Compound, System, Functional, Remark, Result
gas-phase reaction TiEt(OMe)3 → TiH(OMe)3 + C2H4, -, ωB97M-V//PBE0-D3(BJ), not checked against measurements, ΔH_rxn at 298 K 120.4 kJ mol⁻¹; reaction Gibbs free energy at 298 K and 1 bar 78 kJ mol⁻¹; reaction Gibbs free energy at 500 K and 1 bar 48 kJ mol⁻¹; reaction Gibbs free energy at 700 K and 1 bar 17 kJ mol⁻¹
the gas-phase protolysis Co(tmeda)Cl2 + HI → Co(tmeda)ClI + HCl, tmeda: tetramethylethylenediamine, PBE0-D3(BJ)//ωB97X-D3(BJ), the same calculation in ωB97M-V missed its lab check on transition metals' reaction enthalpies, ΔrH(298 K) -18.1 kJ mol⁻¹
gas-phase reaction SiH3(NSi2H6) → SiH2 + disilazane, NSi2H6: disilylamido, ωB97M(2)//PBE0-D3(BJ), not checked against measurements, ΔH_rxn at 298 K 285.5 kJ mol⁻¹
gas-phase reaction Sc(Me-amd)3 → Sc(CH3NC(CH3)NCH2)(Me-amd)2 + H, "Me-amd: N,N'-dimethylacetamidinate", rev-vdW-DF2//PBE0-D3(BJ), not checked against measurements, ΔrH(298 K) 340.8 kJ mol⁻¹
the gas-phase oxidative addition Co(CO)2(NO) + HI → CoHI(CO)2(NO), -, PBE0-D3(BJ)//ωB97X-D3(BJ), the same calculation in ωB97M-V missed its lab check on transition metals' reaction enthalpies; spin-contaminated; the path may end in a higher isomer of the product, ΔrH(298 K) -61.0 kJ mol⁻¹
the gas-phase reaction Al(Me-amd)(CH3)2 → Al(CH3)3 + CH3NCNCH3, "Me-amd: N,N'-dimethylacetamidinate", optB88-vdW//PBE0-D3(BJ), not checked against measurements, ΔrH(298 K) 250.3 kJ mol⁻¹
gas-phase reaction ZnI2 → Zn + I2, -, RPBE//PBE0-D3(BJ), not checked against measurements, ΔrH(298 K) 225.0 kJ mol⁻¹
the gas-phase reaction MoOF → MoF + O, -, ωB97M-V//PBE0-D3(BJ), not checked against measurements, ΔrH(298 K) 615.0 kJ mol⁻¹
gas-phase reaction W(NtBu)2Et2 → W(NtBu)2HEt + C2H4, -, ωB97M(2)//PBE0-D3(BJ), not checked against measurements, ΔH_rxn at 298 K 113.5 kJ mol⁻¹
gas-phase reaction CH3N(CH3)CH2CHCH2 → N(CH3)2 + CH2CHCH2, -, RPBE//PBE0-D3(BJ), not checked against measurements, ΔrH(298 K) 203.2 kJ mol⁻¹
gas-phase ligand exchange between ScCl3 and BH3 to form ScHCl2 and BH2Cl, -, PW6B95-D3(BJ)//ωB97X-D3(BJ), not checked against measurements, ΔrH(298 K) 120.3 kJ mol⁻¹
the gas-phase ligand exchange MoOF4 + AlH3 → MoH(O)F3 + AlH2F, -, r2SCAN-D4//ωB97X-D3(BJ), not checked against measurements, ΔrH(298 K) -60.2 kJ mol⁻¹
gas-phase ligand exchange between NbBr5 and Al(CH3)2Cl to form NbBr4Cl and Al(CH3)2Br, -, CCSD(T)//ωB97X-D3(BJ), not checked against measurements, ΔrH(298 K) 2.8 kJ mol⁻¹
gas-phase ligand exchange between TiF4 and SiH2Cl2 to form TiClF3 and SiH2ClF, -, PW6B95-D3(BJ)//ωB97X-D3(BJ), not checked against measurements, ΔrH(298 K) -18.3 kJ mol⁻¹
gas-phase reaction InMe3 + H2S → InMe2(SH) + CH4, -, CCSD(T)//PBE0-D3(BJ), not checked against measurements, ΔH_rxn at 298 K -124.9 kJ mol⁻¹
the gas-phase reaction MoOBr3 → MoOBr2 + Br, -, r2SCAN-D4//PBE0-D3(BJ), not checked against measurements, ΔrH(298 K) 291.4 kJ mol⁻¹
gas-phase reaction cyclo[C(CH3)CH2CH2CH2CH2CH] → cyclo[C(CH3)CH2CH2CH2CHCH] + H, -, RPBE//PBE0-D3(BJ), not checked against measurements, ΔrH(298 K) 313.6 kJ mol⁻¹
gas-phase reaction WO2F2 → WO2F + F, -, r2SCAN+rVV10//PBE0-D3(BJ), -, ΔrH(298 K) 595.6 kJ mol⁻¹
gas-phase reaction Ta(tBu)Cl4 → TaHCl4 + Me2C=CH2, -, CCSD(T)//PBE0-D3(BJ), not checked against measurements, ΔH_rxn at 298 K 90.4 kJ mol⁻¹
gas-phase reaction WCl5 + SiF(OH)(OSiH3)2 → W(OSiF(OSiH3)2)Cl4 + HCl, second reactant: a molecular model of a silanol beside a fluoride; surface modeled: silica, PW6B95-D3(BJ)//ωB97X-D3(BJ), not checked against measurements; strong spin-orbit coupling is left out, ΔrH(298 K) -46.1 kJ mol⁻¹
the gas-phase oxidative addition Co(CH2CHCH2)(CO)2 + NH3 → CoH(CH2CHCH2)(NH2)(CO)2, -, CCSD(T)//ωB97X-D3(BJ), "the same calculation in ωB97M-V missed its lab check on transition metals' reaction enthalpies; a large T1 diagnostic; a species has a lower, rearranged form", ΔrH(298 K) 103.0 kJ mol⁻¹
gas-phase reaction Ru(acac)2(CO)2 → Ru(acac)2(CO) + CO, acac: acetylacetonate, optB88-vdW//PBE0-D3(BJ), the same calculation in ωB97M-V missed its lab check, ΔrH(298 K) 191.1 kJ mol⁻¹
gas-phase reaction Si(CH3)3(OH) → C2H6 + Si(CH3)(OH), -, PBE0-D3(BJ), not checked against measurements, "ΔrH(298 K) 238.7 kJ mol⁻¹; reaction entropy change, ΔSr, at 298 K and 1 bar 148 J/(mol K)"
"Pt(PF3)3 + Si2H6 → Pt(SiH3)2(PF3)3 (gas phase, oxidative addition)", -, PW6B95-D3(BJ)//ωB97X-D3(BJ), the same calculation in ωB97M-V missed its lab check on transition metals' reaction enthalpies; the path may end in a higher isomer of the product, ΔrH(298 K) -79.6 kJ mol⁻¹
abstraction reaction SiH2Cl2 + H → SiH2Cl + HCl in the gas phase, -, PW6B95-D3(BJ)//ωB97X-D3(BJ), -, ΔrH(298 K) 30.3 kJ mol⁻¹
gas-phase reaction Al(CH3CH(CH2)CH3)2Br → Al(CH3CH(CH2)CH3)Br + CH3CH(CH2)CH3, -, PBE0-D3(BJ), not checked against measurements, "ΔrH(298 K) 310.4 kJ mol⁻¹; reaction entropy change, ΔSr, at 298 K and 1 bar 203 J/(mol K)"
gas-phase reaction Zr(vinyl)(NMe2)3 → ZrH(NMe2)3 + C2H2, -, ωB97M(2)//PBE0-D3(BJ), not checked against measurements, ΔH_rxn at 298 K 174.4 kJ mol⁻¹
gas-phase reaction HfCpCl3 + SiH3OH → Hf(OSiH3)CpCl2 + HCl, "second reactant: a molecular model of a lone silanol, in its smallest model; surface modeled: silica", PBE0-D3(BJ)//ωB97X-D3(BJ), not checked against measurements, ΔrH(298 K) 3.0 kJ mol⁻¹
the gas-phase reaction La(hfac)3 + H2O → La(OH)(hfac)2 + Hhfac, hfac: hexafluoroacetylacetonato, ωB97M(2)//PBE0-D3(BJ), not checked against measurements, ΔH_rxn at 298 K 98.3 kJ mol⁻¹
gas-phase reaction SiMe3(NHEt) → SiHMe3 + HN=CHMe, -, ωB97M-V//PBE0-D3(BJ), not checked against measurements, ΔH_rxn at 298 K 145.6 kJ mol⁻¹; reaction Gibbs free energy at 298 K and 1 bar 99 kJ mol⁻¹; reaction Gibbs free energy at 500 K and 1 bar 66 kJ mol⁻¹; reaction Gibbs free energy at 700 K and 1 bar 33 kJ mol⁻¹
the gas-phase reaction In(NHtBu)3 → In(NH2)(NHtBu)2 + Me2C=CH2, -, PBE0-D3(BJ), not checked against measurements, "ΔH_rxn at 298 K 68.4 kJ mol⁻¹; ΔS(298 K, 1 bar) for the reaction 198 J/(mol K)"
gas-phase reaction SiH4 → SiH2 + H2, -, ωB97M(2)//PBE0-D3(BJ), -, ΔH_rxn at 298 K 240.9 kJ mol⁻¹